DFT results

compound	symmetry	functional	result
Sc$_{8}$RhIn$_{3}$	P6$_{3}$mc, hexagonal	r²SCAN	3d orbital population per Sc atom (occupied states) 1.8; centre of gravity of the occupied Sc 3d states with respect to the Fermi energy -1.39 eV; 4d orbital population per Rh atom (occupied states) 8.3; centre of gravity of the occupied Rh 4d states with respect to the Fermi energy -2.84 eV; 5s orbital population per In atom (occupied states) 1.3; centre of gravity of the occupied In 5s states with respect to the Fermi energy -5.93 eV
Mn$_{2}$HfTe$_{4}$	C2/m, monoclinic	r²SCAN+rVV10	energy offset ΔE to the next same-spin valence band 0.00 eV
BiInSnBr$_{6}$	P$\bar{3}$1c, trigonal	r²SCAN+rVV10	calculated minimum direct energy gap 1.68 eV; calculated SOC-corrected band gap 0.90 eV
TiTaGe$_{2}$Sb$_{2}$	P4mm, tetragonal	r²SCAN	resistivity × MFP, worst axis 84.6 ×10⁻¹⁶ Ω m²
Rb$_{3}$Mn$_{2}$F$_{7}$	I4/mmm, tetragonal	r²SCAN+U shifted to the HSE06 gap	long-wavelength refractive index 1.48; ε$_{∞}$ 2.20; refractive index at a wavelength of 589 nm 1.49; long-wavelength birefringence 0.001; birefringence at 589 nm 0.001; Abbe number V$_{d}$ 80
Pd$_{3}$Bi	I4/mmm, tetragonal	r²SCAN	spectral width of the hyperbolic regime 0.00 eV; mean imaginary part of the interband dielectric function from 800 to 2500 nm 42
SrYAuTe$_{3}$	Cmcm, orthorhombic	r²SCAN+rVV10	calculated E$_{g}$^dir (with SOC) 0.90 eV
KLaSe$_{4}$	P4/nbm, tetragonal	r²SCAN+rVV10	occupied Se 4p band centre relative to the VBM -2.73 eV
V2O3(OH)	Pm	r²SCAN+U	average Bader charge of V 2.10 e; average Bader charge of O -1.20 e; average Bader charge of H 0.60 e
GaAlTeO6	P42nm	HSE	calculated minimum direct energy gap 3.69 eV; calculated SOC-corrected band gap 3.70 eV; calculated E$_{g}$^dir (with SOC) 3.70 eV
YRhPtIn	F$\bar{4}$3m, cubic	r²SCAN	plasma frequency ω$_{p}$ 5.79 eV; root-mean-square Fermi velocity 6.04 ×10⁵ m/s; electrical resistivity times electron MFP 9.38 ×10⁻¹⁶ Ω m²
MoSb2S	C2/m	r²SCAN	ħω_p (intraband, unscreened) 2.16 eV; minimum principal-axis bare plasma energy ħω_p,min 0.42 eV; lowest volume plasmon energy E$_{p}$ 18.77 eV; solar energy absorption of an opaque layer 54 %; daylight transmission at 10 nm thickness 24 %; spectral width of the hyperbolic regime 0.09 eV
Ta$_{2}$NbZn	P2$_{1}$/m, monoclinic	r²SCAN	shear modulus G 58.5 GPa; modulus of elasticity 158 GPa; Poisson ratio 0.35; D$_{calc}$ 12.6 g/cm^3; bulk modulus B 170 GPa; A$_{U}$ 0.25
La$_{2}$Co$_{2}$In	Cmmm, orthorhombic	r²SCAN	N_5d(E$_{F}$) of La in states/(eV·La atom) 0.43; N_4f(E$_{F}$) of La in states/(eV·La atom) 0.063; N_3d(E$_{F}$) of Co in states/(eV·Co atom) 0.26; N_5s(E$_{F}$) of In in states/(eV·In atom) 0.025; N_5p(E$_{F}$) of In in states/(eV·In atom) 0.53
MgInVO4	P41	r²SCAN+U	volume 11.7 Å³ per atom
Zr$_{3}$PdPt$_{2}$Al$_{3}$	P$\bar{6}$2m, hexagonal	r²SCAN	mean imaginary part of the interband dielectric function from 800 to 2500 nm 27